When Gd2Pt5Si2 in P4/mmm is calculated with DFT (PBEsol), the C13 is 150.4 GPa, the C33 is 264.3 GPa, the C44 is 87.17 GPa, the maximum spin magnetic moment on a single atom is 6.956 μB, the ν_VRH is 0.346 and the longitudinal wave speed cL in a polycrystal is 4.116 km s⁻¹. We ran rSCAN on cubic TiAl3 (biaxially strained by -1.5% in the (001) plane) and found that its average volume per atom is 15 Å³ per atom. When Cu2AgIn4 in R-3m, No. 166 is calculated with DFT-LDA, the formation energy from the elements is 0.0 eV per atom. We ran DFT-LDA on SrPdBr6 in R-3, No. 148 (+2% [1-100] uniaxial strain) and found that its average volume per atom is 28 Å³ per atom. We ran PET-OMat-S (machine-learned potential) on Mg3GeS2Se2 in Cmmm, No. 65 and found that its average volume per atom is 20 Å³ per atom. We ran rVV10 on Cu3Al2InSe6 in C2, No. 5 and found that its calculated Eg is 0.3 eV. When NbW7 in P4/mmm, No. 123 (pressure: 4 GPa) is calculated with OFR2, the average volume per atom is 16 Å³ per atom. We ran r2SCAN meta-GGA on BaGa2In2O7 in R32, No. 155 and found that its average volume per atom is 20 Å³ per atom. When Mn2FePtNi2 in P4mm is calculated with r2SCAN meta-GGA, the electronic density of states near the Fermi level (within about 0.2 eV) is 0.486 states/eV per atom, the electron spin polarization in an energy window around EF is -45.00 % and the maximum spin magnetic moment on a single atom is 3.858 μB. When Mg2CoZn3 in R-3m, No. 166 (sheared by +3.6% between the [11-20] and [1-100] axes) is calculated with PBEsol+DMFT, the maximum dynamically screened moment of a d shell in the paramagnetic state is 0.231 μB, the max. d-shell μ_inst is 1.333 μB and the effective mass enhancement is 1.355. When Zr5Se8Te2 in P3m1, No. 156 (biaxially strained by -1% in the (0001) plane) is calculated with rev-vdW-DF2, the average volume per atom is 26 Å³ per atom. We ran DFT (PBEsol) on TaNbCr2Mo2 in Imm2, No. 44 and found that its electronic density of states near the Fermi level (within about 0.2 eV) is 1.158 states/eV per atom. When HI3 in P21/m, No. 11 is calculated with DFT-LDA (remark: without LO-TO splitting), the highest optical phonon frequency at Γ is 1949 cm-1. We ran HSE12 on Cs2SnCl2At2 in I4/mmm, No. 139 (pressure: 1 GPa) and found that its calculated lowest direct band-gap energy E_dir is 2.139 eV and its harmonic mean of the directional hole effective masses is 0.280 m0. When NbC in P63/mmc, No. 194 is calculated with PET-MAD-S 1.6 (machine-learned potential), the Debye temperature from elastic constants is 638.4 K. As measured, NbC (NaCl type, Fm-3m) has a Debye temperature of 740 K (from elastic constants). We ran PBEsol+D3(BJ) on a sheet of SnS2 (in-plane εxx = εyy = +2%) and found that its calculated Eg is 1.6 eV. When rock-salt CaO in Fm-3m, No. 225 (biaxially strained by -3.6% in the (110) plane) is calculated with GLLB-SC, the me* is 0.62 m0. In experiments on unstrained CaO (phase not stated), the electron mass is 0.5 m_e (700 K, Hall mobility). When CdPt5Pd2 in I4/mmm, No. 139 (sheared by +5.4% between the [001] and [100] axes) is calculated with r2SCAN meta-GGA, the average nearest-neighbor distance is 2.713 Å, the smallest first-neighbour distance of palladium is 2.684 Å and the longest center-to-vertex distance in the Pd coordination polyhedron is 2.889 Å. We ran PET-OMat-S (machine-learned potential) on TiPdNiGa in F-43m, No. 216 and found that its G_VRH is 22.46 GPa, its Hill-averaged Young's modulus is 64.31 GPa, its C11 is 159.3 GPa, its C12 is 154.7 GPa, its C44 is 64.33 GPa and its ν_VRH is 0.431. When Hf3BN2 in Immm, No. 71 is calculated with HSE06 hybrid DFT (remark: doubtful: it includes the strain energy of another functional's geometry), the formation energy from the elements is -1.6 eV per atom. When SnMgSe2 in Pmc21, No. 26 (keeping the PbMgSe2 lattice) is calculated with DFT (PBEsol), the calculated Eg is 1.2 eV. When MgIn2 in I4/mmm, No. 139 is calculated with DFT (PBEsol), the average volume per atom is 24 Å³ per atom. When C3H3ClN2O3 in P21/m, No. 11 is calculated with HSE06+D3, the calculated Eg is 4.4 eV. We ran rev-vdW-DF2 on SnS in Imm2, No. 44 (+2% [001] uniaxial strain) and found that its a-axis length is 4.069 Å, its cell length b is 5.806 Å, its lattice parameter c is 4.197 Å, its mass density is 5.051 g/cm3 and its strain averaged over the two transverse directions is -0.599 %. Experiment gives unstrained SnS (herzenbergite, Pnma) a density of 5.22 g/cm³. When TaMo6 in Fmmm, No. 69 is calculated with PET-MAD-S 1.6 (machine-learned potential), the formation energy from the elements is 0.0 eV per atom. We ran HSE06 hybrid DFT on Mn4FeRu3Ni4Ga4 in P-43m (-0.75% uniaxial strain along [111]) and found that its calculated Eg is 0.0 eV. When GeSe2 in P41212, No. 92 is calculated with PBEsol+D3(BJ), the me* is 0.61 m0. When CaNbVO6 in P1 is calculated with DFT (PBEsol) (remark: doubtful: it relaxed to a cell whose proportions differ from the given one's by over 8%), the calculated Eg is 2.6 eV. We ran HSE06 hybrid DFT on MoPt4 in R-3m, No. 166 and found that its formation energy from the elements is -0.2 eV per atom. We ran MACE-MPA-0 (machine-learned potential) on MoPd3 in R-3m and found that its average volume per atom is 15 Å³ per atom. When Cd2TlAlCl4 in Cm, No. 8 is calculated with r2SCAN meta-GGA, the mass density is 4.147 g/cm3, the average nearest-neighbor distance is 2.471 Å, the a-axis length is 5.857 Å, the cell length b is 12.57 Å, the lattice parameter c is 6.535 Å and the angle β between the conventional lattice vectors a and c is 95.54 deg. We ran PET-OMat-S (machine-learned potential) on MnFe2Pt2Ni5 in P4mm and found that its incompressibility is 183 GPa.